Relaxed structures from a DFT study of the Ga vacancy at the perfect screw dislocation in GaAs (F-43m)

They can include metastable forms and reference structures, such as a clean host or a free molecule. Learned potentials proposed many of the starting structures, and made any amorphous part.

The defect in the dipole's cell (As288Ga287, charge -3), relaxed in r2SCAN:
575
Lattice="21.2493 -19.6576 2.0034 20.655 19.6576 -2.0062 0 0 16.0337" pbc="T T T"
Ga 30.113 10.231 -0.958
As 13.845 9.354 -0.757
Ga 13.84 6.903 -0.683
As 27.783 9.458 -0.749
As 25.478 6.173 -0.561
Ga 16.16 10.192 -0.601
Ga 23.131 10.258 -0.566
As 16.154 12.64 -0.57
Ga 25.432 13.558 -0.589
As 18.516 6.123 -0.509
Ga 20.83 6.963 -0.489
As 20.816 9.418 -0.532
As 23.117 12.716 -0.507
Ga 18.46 13.485 -0.475
Ga 18.546 3.672 -0.364
As 18.434 15.933 -0.33
Ga 20.726 16.784 -0.293
Ga 40.681 0.385 0.031
As 20.649 19.233 -0.029
Ga 5.778 0.486 0.117
Ga 30.086 0.453 0.193
Ga 14.121 -2.951 0.384
Ga 28.027 -2.809 0.435
As 5.681 2.927 0.389
Ga 35.846 3.588 0.523
Ga 7.996 3.705 0.619
As 11.852 -3.878 0.698
As 8.007 6.171 0.729
As 30.416 -6.92 0.814
Ga 11.811 -6.296 0.783
As 33.622 2.619 0.805
Ga 31.307 6.948 0.93
As 10.338 9.416 0.968
As 31.291 9.415 0.998
As 9.46 -6.967 1.128
Ga 10.328 6.957 1.054
Ga 32.723 -6.065 1.165
As 32.729 -3.588 1.219
As 28.956 6.239 1.225
Ga 12.668 10.207 1.192
As 12.726 2.79 1.328
Ga 28.983 3.805 1.297
Ga 26.625 10.275 1.296
As 15.02 6.096 1.367
Ga 24.317 6.991 1.449
As 17.329 9.379 1.419
As 24.304 9.449 1.421
As 26.62 12.74 1.367
Ga 14.981 13.497 1.409
Ga 7.038 -2.764 1.533
Ga 35.048 -2.717 1.54
Ga 15.032 3.64 1.516
As 21.999 6.152 1.523
Ga 17.337 6.926 1.471
Ga 19.643 10.219 1.473
As 19.629 12.671 1.522
Ga 21.936 13.514 1.523
As 4.739 -3.639 1.588
As 26.678 2.902 1.582
As 10.71 -0.562 1.662
As 34.793 -0.267 1.681
As 19.716 2.849 1.676
Ga 22.024 3.695 1.662
As 21.9 15.967 1.68
Ga 12.944 0.375 1.917
Ga 26.64 0.432 1.897
As 17.504 -0.451 2.02
As 24.358 -0.395 1.978
Ga 37.117 0.34 2.036
Ga 2.266 0.436 2.009
Ga 19.8 0.402 1.962
As 6.954 -0.328 2.099
As 19.983 -16.817 2.314
Ga 22.279 -15.963 2.319
As 22.202 -3.69 2.28
Ga 17.571 -2.902 2.273
Ga 24.509 -2.836 2.31
As 19.922 -6.987 2.444
Ga 22.232 -6.143 2.44
As 15.269 -3.748 2.406
As 37.157 2.809 2.423
Ga 4.52 3.732 2.411
As 22.273 -13.504 2.454
Ga 17.603 -12.749 2.514
Ga 24.582 -12.662 2.519
As 24.59 -10.203 2.545
Ga 19.926 -9.445 2.498
Ga 15.278 -6.204 2.546
As 15.302 -13.587 2.631
As 17.617 -10.284 2.558
As 26.915 -6.898 2.591
As 29.282 -3.611 2.579
Ga 10.61 -2.909 2.618
Ga 26.903 -9.352 2.67
As 9.171 3.019 2.721
Ga 32.535 3.723 2.728
Ga 12.965 -9.477 2.777
As 12.968 -7.023 2.784
Ga 29.249 -6.073 2.758
Ga 30.101 0.607 2.813
As 32.465 6.171 2.907
Ga 9.071 0.613 3.068
As 11.522 6.117 3.128
Ga 30.118 10.249 3.054
As 33.921 -7.002 3.166
Ga 8.291 -6.098 3.196
As 30.177 3.015 3.248
Ga 11.521 3.651 3.224
Ga 31.605 -2.871 3.296
Ga 13.842 6.931 3.326
Ga 27.799 7.003 3.276
As 13.833 9.39 3.25
As 27.789 9.463 3.275
As 8.315 -3.625 3.366
As 25.478 6.184 3.449
Ga 16.156 10.204 3.401
Ga 23.13 10.249 3.441
As 16.145 12.656 3.426
Ga 25.431 13.548 3.411
As 36.209 -3.712 3.514
As 18.51 6.11 3.498
Ga 20.825 6.954 3.517
As 20.815 9.409 3.475
As 23.119 12.705 3.499
Ga 18.457 13.488 3.532
As 16.22 2.813 3.581
Ga 18.535 3.656 3.645
Ga 25.503 3.724 3.564
Ga 38.509 -2.892 3.693
Ga 3.54 -2.833 3.652
As 23.192 2.887 3.685
As 18.428 15.94 3.678
Ga 20.724 16.79 3.719
As 38.454 -0.444 3.948
As 27.961 -0.314 3.869
As 3.382 -0.393 3.995
As 20.961 -0.423 3.991
Ga 16.265 0.375 3.963
Ga 23.243 0.436 3.957
Ga 34 0.357 3.953
Ga 40.734 0.398 4.01
As 20.636 19.239 4.001
As 13.936 -0.478 4.069
Ga 5.646 0.441 4.08
As 23.469 -16.772 4.296
As 18.739 -3.723 4.291
Ga 21.041 -2.872 4.255
As 31.727 -0.544 4.268
Ga 18.791 -16.007 4.351
Ga 18.761 -6.177 4.442
As 25.704 -3.631 4.375
Ga 14.078 -2.923 4.392
Ga 28.014 -2.75 4.416
As 5.702 2.91 4.399
As 18.795 -13.543 4.492
As 25.756 -13.471 4.53
Ga 21.099 -12.7 4.468
As 21.103 -10.24 4.504
Ga 23.416 -9.396 4.533
As 16.454 -7.013 4.537
As 23.414 -6.938 4.469
Ga 25.732 -6.089 4.55
Ga 35.964 3.618 4.48
Ga 16.456 -9.47 4.578
Ga 14.14 -12.748 4.672
Ga 28.069 -12.646 4.695
As 14.148 -10.293 4.736
As 28.076 -10.195 4.697
As 11.744 -3.657 4.684
As 33.662 2.78 4.66
Ga 7.989 3.838 4.679
As 30.417 -6.955 4.83
Ga 11.759 -6.144 4.784
As 7.984 6.26 4.753
Ga 30.404 -9.405 4.921
Ga 31.283 6.971 4.95
As 10.339 9.42 4.98
As 31.283 9.429 5.019
As 9.451 -6.941 5.146
Ga 10.331 6.965 5.061
Ga 32.774 -6.271 5.173
As 32.816 -3.862 5.237
As 28.967 6.161 5.244
Ga 12.669 10.195 5.238
Ga 28.984 3.681 5.319
Ga 26.613 10.286 5.304
As 12.718 2.739 5.366
As 15.013 6.078 5.37
As 17.329 9.371 5.416
As 24.299 9.446 5.432
As 26.604 12.74 5.38
Ga 14.988 13.455 5.434
Ga 7.06 -2.807 5.506
Ga 15.028 3.614 5.531
As 21.994 6.154 5.532
Ga 17.333 6.916 5.476
Ga 24.309 6.987 5.459
Ga 19.644 10.215 5.477
As 19.635 12.67 5.523
Ga 21.946 13.516 5.526
As 4.749 -3.655 5.586
Ga 35.092 -2.932 5.556
As 26.656 2.921 5.583
Ga 9.036 0.56 5.675
As 19.714 2.851 5.683
Ga 22.022 3.699 5.667
As 21.917 15.971 5.679
Ga 26.755 0.475 5.836
As 35.132 -0.489 5.927
Ga 19.783 0.401 5.941
As 17.498 -0.457 5.968
As 6.83 -0.386 6.03
As 24.44 -0.378 5.973
Ga 37.377 0.363 6.025
Ga 12.849 0.334 6.132
Ga 2.27 0.435 6.058
As 20 -16.809 6.312
Ga 22.295 -15.964 6.323
As 22.212 -3.681 6.295
Ga 17.562 -2.906 6.268
Ga 24.52 -2.821 6.324
As 15.262 -3.755 6.388
As 37.186 2.804 6.415
Ga 4.52 3.729 6.395
As 22.281 -13.505 6.46
Ga 17.618 -12.74 6.52
Ga 24.589 -12.662 6.529
Ga 19.931 -9.439 6.51
As 19.927 -6.981 6.457
Ga 15.276 -6.21 6.542
Ga 22.239 -6.137 6.451
As 15.31 -13.569 6.639
As 17.621 -10.277 6.57
As 24.587 -10.207 6.552
As 26.903 -6.923 6.594
As 29.232 -3.645 6.56
Ga 26.905 -9.379 6.673
As 12.959 -7.017 6.734
As 9.165 2.874 6.654
Ga 12.961 -9.475 6.755
Ga 29.227 -6.098 6.761
Ga 10.609 -3.01 6.832
Ga 32.463 3.62 6.781
As 31.654 -0.577 6.867
As 32.458 6.1 6.881
Ga 31.579 -2.999 7.126
As 10.694 -0.584 7.085
As 11.506 6.107 7.132
Ga 30.108 10.245 7.072
As 33.918 -7.017 7.245
Ga 8.27 -6.105 7.219
Ga 11.475 3.647 7.2
As 30.13 2.879 7.321
Ga 13.84 6.896 7.333
Ga 27.785 7.012 7.252
As 13.845 9.345 7.259
As 27.78 9.465 7.271
As 8.272 -3.646 7.409
Ga 16.163 10.175 7.406
As 16.162 12.62 7.435
Ga 25.433 13.557 7.429
As 18.515 6.123 7.508
As 25.474 6.177 7.456
Ga 20.829 6.962 7.528
As 20.816 9.417 7.486
Ga 23.131 10.257 7.451
As 23.118 12.715 7.512
Ga 18.466 13.474 7.538
As 36.218 -3.757 7.577
As 16.242 2.821 7.598
Ga 25.501 3.718 7.597
Ga 38.515 -2.909 7.714
Ga 3.561 -2.827 7.653
As 23.185 2.886 7.691
Ga 18.545 3.672 7.654
As 18.446 15.923 7.685
Ga 20.738 16.78 7.72
As 27.783 -0.394 7.937
Ga 33.811 0.307 7.866
Ga 23.236 0.434 7.931
As 38.449 -0.466 8.029
As 3.485 -0.383 8.011
As 20.935 -0.419 7.984
Ga 16.428 0.384 7.968
As 20.657 19.226 7.998
As 14.186 -0.499 8.058
Ga 40.723 0.392 8.052
Ga 5.783 0.484 8.135
As 23.467 -16.769 8.312
As 18.723 -3.719 8.297
Ga 21.027 -2.869 8.259
Ga 29.996 0.56 8.284
Ga 18.822 -16.002 8.357
Ga 18.75 -6.177 8.45
As 25.7 -3.656 8.385
Ga 14.122 -2.95 8.403
As 5.68 2.924 8.409
As 18.801 -13.543 8.499
As 25.758 -13.471 8.542
Ga 21.106 -12.703 8.474
As 21.103 -10.245 8.512
Ga 23.414 -9.403 8.543
As 16.438 -7.014 8.546
As 23.409 -6.949 8.479
Ga 28.022 -2.814 8.466
Ga 35.971 3.582 8.482
Ga 16.442 -9.476 8.588
Ga 25.725 -6.108 8.559
Ga 7.994 3.701 8.638
Ga 14.127 -12.756 8.678
Ga 28.065 -12.627 8.739
As 14.123 -10.285 8.742
As 28.074 -10.179 8.723
As 11.852 -3.875 8.718
As 33.663 2.72 8.653
As 8.004 6.165 8.748
As 30.406 -6.944 8.836
Ga 11.811 -6.292 8.804
Ga 30.409 -9.401 8.934
Ga 31.302 6.937 8.952
As 10.333 9.405 8.989
As 31.293 9.405 9.021
Ga 10.325 6.949 9.073
As 9.458 -6.957 9.155
Ga 32.72 -6.138 9.193
As 28.947 6.249 9.24
Ga 12.666 10.184 9.214
As 32.704 -3.666 9.27
As 12.725 2.79 9.346
Ga 28.975 3.823 9.307
Ga 26.622 10.276 9.317
As 15.018 6.096 9.387
As 17.327 9.378 9.436
As 24.301 9.45 9.441
As 26.618 12.741 9.387
Ga 14.99 13.438 9.422
Ga 15.031 3.64 9.535
As 21.998 6.152 9.542
Ga 17.336 6.925 9.489
Ga 24.314 6.991 9.469
Ga 19.641 10.217 9.49
As 19.627 12.669 9.541
Ga 21.935 13.513 9.54
As 4.741 -3.64 9.606
Ga 35.043 -2.924 9.578
Ga 7.039 -2.765 9.552
As 26.675 2.901 9.592
As 10.709 -0.561 9.681
As 19.716 2.85 9.695
Ga 22.025 3.695 9.681
As 21.899 15.964 9.699
As 34.877 -0.498 9.94
Ga 12.944 0.376 9.936
Ga 26.619 0.428 9.9
As 17.504 -0.451 10.038
As 24.343 -0.399 9.988
Ga 37.199 0.346 10.04
Ga 2.272 0.434 10.029
Ga 19.801 0.403 9.982
As 6.954 -0.329 10.119
As 19.996 -16.814 10.331
Ga 22.293 -15.961 10.338
As 22.197 -3.693 10.296
Ga 17.571 -2.904 10.291
Ga 24.503 -2.84 10.329
As 15.269 -3.75 10.424
As 37.149 2.793 10.445
Ga 4.517 3.729 10.432
As 22.274 -13.504 10.472
Ga 17.612 -12.759 10.529
Ga 24.583 -12.665 10.538
Ga 19.924 -9.451 10.516
As 19.918 -6.992 10.461
Ga 22.229 -6.147 10.458
As 15.301 -13.598 10.635
As 17.613 -10.293 10.574
As 24.586 -10.207 10.563
As 26.905 -6.909 10.609
Ga 15.278 -6.207 10.565
As 29.262 -3.635 10.595
Ga 10.609 -2.907 10.637
Ga 26.899 -9.36 10.688
As 9.17 3.018 10.74
Ga 12.966 -9.483 10.797
As 12.968 -7.028 10.803
Ga 29.236 -6.093 10.781
Ga 32.502 3.595 10.824
Ga 30.047 0.594 10.855
As 32.478 6.078 10.889
Ga 9.071 0.613 11.088
As 11.521 6.116 11.148
Ga 30.12 10.239 11.076
As 33.919 -7.032 11.198
Ga 8.289 -6.094 11.22
Ga 11.52 3.65 11.243
Ga 31.576 -2.92 11.338
As 30.135 2.994 11.268
Ga 13.841 6.93 11.347
Ga 27.797 6.999 11.302
As 13.831 9.387 11.276
As 27.788 9.46 11.294
As 8.313 -3.622 11.389
Ga 16.155 10.199 11.422
Ga 25.427 13.548 11.43
As 36.234 -3.789 11.545
As 18.508 6.112 11.517
As 25.477 6.18 11.467
Ga 20.824 6.955 11.536
As 20.812 9.41 11.494
Ga 23.127 10.25 11.46
As 16.143 12.647 11.458
As 23.115 12.706 11.518
Ga 18.451 13.49 11.55
As 16.22 2.814 11.599
Ga 25.509 3.72 11.585
Ga 38.515 -2.908 11.703
Ga 3.539 -2.834 11.67
As 23.195 2.884 11.703
Ga 18.535 3.657 11.663
As 18.419 15.938 11.703
Ga 20.713 16.789 11.736
As 27.92 -0.335 11.875
As 38.429 -0.468 11.99
As 3.381 -0.395 12.016
As 20.964 -0.425 12.009
Ga 16.266 0.375 11.982
Ga 23.248 0.433 11.98
Ga 40.712 0.385 12.029
As 20.622 19.236 12.02
As 13.937 -0.479 12.087
Ga 5.645 0.441 12.099
Ga 33.916 0.259 12.176
As 23.466 -16.775 12.321
As 18.737 -3.728 12.309
Ga 21.039 -2.875 12.274
As 31.619 -0.605 12.261
Ga 18.798 -16.022 12.372
As 25.697 -3.639 12.39
Ga 14.077 -2.924 12.409
Ga 28.011 -2.77 12.448
As 5.701 2.91 12.418
As 18.786 -13.557 12.513
As 25.752 -13.475 12.549
Ga 21.094 -12.709 12.487
As 21.096 -10.248 12.522
As 23.407 -6.945 12.486
Ga 18.758 -6.185 12.46
Ga 35.952 3.58 12.541
Ga 16.45 -9.487 12.597
Ga 23.41 -9.403 12.551
As 16.45 -7.027 12.554
Ga 25.724 -6.096 12.569
Ga 14.142 -12.785 12.694
Ga 28.065 -12.65 12.713
As 28.071 -10.201 12.715
As 11.744 -3.659 12.702
As 33.663 2.715 12.735
Ga 7.988 3.84 12.698
As 14.142 -10.322 12.75
As 30.408 -6.963 12.849
Ga 11.759 -6.147 12.802
As 7.983 6.261 12.771
Ga 30.397 -9.41 12.94
Ga 31.304 6.911 12.969
As 10.338 9.424 12.999
As 31.291 9.387 13.023
Ga 10.33 6.97 13.08
As 9.452 -6.948 13.165
Ga 32.761 -6.267 13.193
As 32.822 -3.872 13.259
As 28.972 6.147 13.262
Ga 12.665 10.21 13.259
Ga 26.612 10.284 13.322
As 12.719 2.74 13.383
Ga 28.992 3.673 13.385
As 15.013 6.079 13.39
As 17.326 9.377 13.441
As 24.298 9.444 13.449
As 26.602 12.739 13.397
Ga 35.113 -2.907 13.541
Ga 7.056 -2.805 13.526
Ga 15.029 3.615 13.55
As 21.994 6.152 13.549
Ga 17.332 6.921 13.496
Ga 24.311 6.985 13.479
Ga 19.641 10.22 13.496
As 19.629 12.674 13.543
Ga 14.983 13.48 13.462
Ga 21.939 13.52 13.545
As 4.745 -3.655 13.606
As 26.66 2.913 13.605
Ga 9.036 0.561 13.694
As 19.716 2.849 13.699
Ga 22.025 3.697 13.685
As 21.908 15.975 13.699
Ga 26.767 0.468 13.873
As 17.501 -0.46 13.986
As 6.829 -0.384 14.049
As 24.449 -0.383 13.996
Ga 37.218 0.282 14.049
Ga 19.787 0.399 13.96
Ga 12.849 0.335 14.149
Ga 2.257 0.434 14.074
As 34.984 -0.586 14.152
As 19.976 -16.823 14.346
Ga 22.275 -15.973 14.345
As 22.211 -3.685 14.312
Ga 17.561 -2.909 14.285
Ga 24.521 -2.828 14.344
As 15.261 -3.76 14.404
Ga 4.514 3.731 14.411
As 22.272 -13.513 14.48
Ga 17.606 -12.757 14.547
Ga 24.581 -12.667 14.547
Ga 19.925 -9.448 14.529
As 19.923 -6.987 14.475
Ga 22.236 -6.141 14.47
As 37.126 2.753 14.487
As 17.615 -10.291 14.589
As 24.582 -10.212 14.57
As 26.901 -6.925 14.61
Ga 15.274 -6.216 14.559
As 29.244 -3.636 14.568
As 15.301 -13.598 14.665
Ga 26.901 -9.379 14.69
As 12.958 -7.029 14.748
As 9.166 2.876 14.671
Ga 12.96 -9.49 14.771
Ga 29.222 -6.084 14.776
Ga 10.607 -3.011 14.848
As 31.841 -0.487 14.779
As 32.464 6.056 14.911
Ga 32.493 3.549 14.953
Ga 31.581 -2.872 15.103
As 10.694 -0.584 15.101
As 11.507 6.111 15.149
Ga 8.269 -6.106 15.234
Ga 11.476 3.65 15.217
As 33.914 -7.003 15.266
Ga 27.793 7.004 15.276
As 8.27 -3.647 15.424
As 30.131 2.84 15.365
As 36.196 -3.746 15.603
As 16.243 2.82 15.614
Ga 25.504 3.713 15.619
Ga 38.485 -2.898 15.735
Ga 3.553 -2.826 15.671
As 23.188 2.884 15.709
As 38.411 -0.46 16.047
As 3.479 -0.381 16.026
As 20.942 -0.42 16.003
As 27.805 -0.389 15.976
Ga 16.428 0.383 15.984
Ga 23.245 0.431 15.954
As 14.186 -0.5 16.073
As 23.46 -16.771 16.329
As 18.724 -3.72 16.313
Ga 21.028 -2.87 16.277
Ga 18.757 -16.033 16.392
As 25.705 -3.659 16.403
As 18.785 -13.564 16.523
Ga 21.09 -12.714 16.493
As 21.098 -10.253 16.53
As 23.408 -6.952 16.496
Ga 18.749 -6.178 16.467
As 25.758 -13.47 16.559
Ga 16.439 -9.479 16.606
Ga 23.409 -9.408 16.56
As 16.438 -7.017 16.563
Ga 25.724 -6.109 16.574
Ga 14.118 -12.767 16.712
As 28.078 -10.172 16.739
Ga 28.065 -12.62 16.756
As 14.121 -10.292 16.758
Ga 30.412 -9.38 16.949
